MgTi2Ga2 (space group P4/mbm, No. 127) was studied in r2SCAN meta-GGA, where its reflectance (450 nm) equals 46 %, its reflectance (550 nm) equals 52 %, its reflectance (633 nm) equals 52 % and its reflectance (650 nm) equals 54 %. BaAl2Si2 (space group P-3m1, No. 164) was studied in r2SCAN meta-GGA, where its reflectance (450 nm) equals 49 %, its reflectance (550 nm) equals 41 %, its reflectance (633 nm) equals 39 % and its reflectance (650 nm) equals 39 %. Ti2RuIn (space group P4/mmm, No. 123) was studied in r2SCAN meta-GGA, where its reflectance (450 nm) equals 52 %, its reflectance (550 nm) equals 56 %, its reflectance (633 nm) equals 61 % and its reflectance (650 nm) equals 61 %. Within r2SCAN meta-GGA, Sc2Ni2Ag (space group P4/mbm, No. 127) is found to have a reflectance (450 nm) of 51 %, a reflectance (550 nm) of 56 %, a reflectance (633 nm) of 56 % and a reflectance (650 nm) of 57 %. Within r2SCAN meta-GGA, NbPSe (space group Immm, No. 71) is found to have a reflectance (450 nm) of 51 %, a reflectance (550 nm) of 47 %, a reflectance (633 nm) of 45 % and a reflectance (650 nm) of 44 %. Within r2SCAN+rVV10, Hg2SnI2 (space group Cmmm, No. 65) is found to have a reflectance (450 nm) of 37 %, a reflectance (550 nm) of 41 %, a reflectance (633 nm) of 40 % and a reflectance (650 nm) of 40 %. CuAu8In2 (space group C2/m) was studied in r2SCAN meta-GGA, where its reflectance (450 nm) equals 60 %, its reflectance (550 nm) equals 66 %, its reflectance (633 nm) equals 75 % and its reflectance (650 nm) equals 77 %. Ta4CrMn3 (space group P4/mmm, No. 123) was studied in r2SCAN meta-GGA, where its reflectance (450 nm) equals 59 %, its reflectance (550 nm) equals 57 %, its reflectance (633 nm) equals 56 % and its reflectance (650 nm) equals 56 %. La3Pd4Ag2 (space group C2/m) was studied in r2SCAN meta-GGA, where its reflectance (450 nm) equals 43 %, its reflectance (550 nm) equals 45 %, its reflectance (633 nm) equals 52 % and its reflectance (650 nm) equals 52 %. Pd2Au3In2 (space group C2/m, No. 12) was studied in r2SCAN meta-GGA, where its reflectance (450 nm) equals 50 %, its reflectance (550 nm) equals 54 %, its reflectance (633 nm) equals 65 % and its reflectance (650 nm) equals 68 %. Within r2SCAN meta-GGA, NbFe4Pt (space group F-43m, No. 216) is found to have a reflectance (450 nm) of 58 %, a reflectance (550 nm) of 59 %, a reflectance (633 nm) of 60 % and a reflectance (650 nm) of 60 %. Within r2SCAN meta-GGA, SrMg2Sn (space group P4/nmm, No. 129) is found to have a reflectance (450 nm) of 55 %, a reflectance (550 nm) of 58 %, a reflectance (633 nm) of 50 % and a reflectance (650 nm) of 48 %. Within r2SCAN meta-GGA, Ca2RhPt2 (space group Immm, No. 71) is found to have a reflectance (450 nm) of 52 %, a reflectance (550 nm) of 50 %, a reflectance (633 nm) of 51 % and a reflectance (650 nm) of 52 %. Within r2SCAN meta-GGA, ScPdPtCu (space group F-43m, No. 216) is found to have a reflectance (450 nm) of 47 %, a reflectance (550 nm) of 50 %, a reflectance (633 nm) of 58 % and a reflectance (650 nm) of 59 %. YHf2Pd9 (space group P4/mmm, No. 123) was studied in r2SCAN meta-GGA, where its reflectance (450 nm) equals 63 %, its reflectance (550 nm) equals 60 %, its reflectance (633 nm) equals 56 % and its reflectance (650 nm) equals 55 %. Within r2SCAN meta-GGA, Mg8Ga3Ge2 (space group Cmmm, No. 65) is found to have a reflectance (450 nm) of 61 %, a reflectance (550 nm) of 59 %, a reflectance (633 nm) of 56 % and a reflectance (650 nm) of 56 %.